Simulation summary

With GGA-PBEsol, we obtain for the Σ3 (111) symmetric tilt grain boundary about the [1-10] axis in CsCl-type NiAl, with Co substituting for Ni (solute concentration per unit boundary area: 1.76 nm⁻²) (remark: not checked against measurements) an E_seg at the most stable site vs. the same site type in bulk NiAl (negative if bound) of -0.04 eV.